fluorite CdF2 (space group Fm-3m), (110) surface, 9.5 Å film by PBEsol → γ_surf 0.59 J/m2